At the r²SCAN+rVV10 level, the reaction IMe → C5H7N2* + H* (by C-H scission; IMe = 1,3-dimethylimidazol-2-ylidene) on bare Mo(110) surface (1.12 nm² cell) (remark: not checked against measurements) shows an energy change from isolated reactants to adsorbed products, surface annealed of -4.09 eV.
According to r²SCAN+rVV10//rev-vdW-DF2, the elementary step CH3C(CH)CH3* + * → CH3C(C)CH3* + H* on Ru(10-15) (remark: not checked against measurements) has a ΔE of reaction with adsorbates at infinite separation of -0.67 eV.
At the RPBE//rev-vdW-DF2 level, the reaction N2H4* → 2 NH2* on Ir(111) (remark: not checked against measurements) shows a ΔE of reaction with adsorbates at infinite separation of -1.12 eV.
According to r²SCAN+rVV10, the reaction MoCp2H2 → MoH(C5H5)2* + H* (MoCp2H2 = bis(cyclopentadienyl)dihydridomolybdenum) on bare W(110) surface (1.13 nm² cell) (remark: not checked against measurements) has a ΔE_rxn (separated reactants → adsorbed products) of -5.64 eV.
According to rev-vdW-DF2//r²SCAN+rVV10, the etch step (*O)2TiF2 + HCl(g) → (*O)TiClF2 + *OH (HCl breaking the Ti-O back bond; once the site has reacted with 1 HF; Ti in place of the reacting Si atom; the site also has a dative bond to *OH) on α-cristobalite SiO2(101) surface with 4.9 single silanols/nm² (1.63 nm² cell) (remark: not checked against measurements; other bonds change too) has a reaction energy ΔE at the best site identified (product minus isolated reactants) of -0.28 eV.
At the rev-vdW-DF2 level, the decomposition of the HF adsorbate to F and H adatoms on silicon-terminated TaSi2(10-12) (remark: not checked against measurements) shows a ΔE of reaction with adsorbates at infinite separation of -1.34 eV.